Simulation summary

When a neutral Ge vacancy (site 3 of 3) in Ge3Si6C [Imm2] (50-atom cell) is calculated with LDA (remark: doubtful: the average over energy may be far from the value at the Fermi level itself, and can even change the other way), the electronic DOS in a window of about ±0.4 eV centered on the Fermi energy is 0.079 states/eV per atom.
When Cu2O [P4_32_12] is calculated with PBEsol, the electronic DOS in a window of about ±0.4 eV centered on the Fermi energy is 0.071 states/eV per atom.
When Ta_{Ti} in ScTiNi4Al2 [P4/mmm] (1/4 substitution) is calculated with HSE06, the electronic DOS in a window of about ±0.4 eV centered on the Fermi energy is 0.439 states/eV per atom.
When neutral Ag_{Cu} in AgCu4In [F-43m] (24-atom supercell) is calculated with TASK, the electronic DOS in a window of about ±0.4 eV centered on the Fermi energy is 0.307 states/eV per atom.
We ran LDA on CaCo3V4O12 [Im-3] and found that its electronic DOS in a window of about ±0.4 eV centered on the Fermi energy is 0.997 states/eV per atom, its DOS spin polarization near EF is -42.02 % and its maximum local spin moment is 1.565 Bohr magnetons.
When MgMo2Ni3 [P4/mmm] is calculated with r2SCAN, the electronic DOS in a window of about ±0.4 eV centered on the Fermi energy is 0.764 states/eV per atom.
We ran mBEEF on Mn_{V} in L12 VPd3 (1/8 substitution) and found that its electronic DOS in a window of about ±0.4 eV centered on the Fermi energy is 0.876 states/eV per atom, its DOS spin polarization near EF is 42.61 %, its net spin magnetic moment per cell is 15.12 Bohr magnetons and its maximum local spin moment is 4.279 Bohr magnetons.
We ran LDA on Cd substituting for In in Ag5In [R32] (1 in 4) and found that its electronic DOS in a window of about ±0.4 eV centered on the Fermi energy is 0.261 states/eV per atom.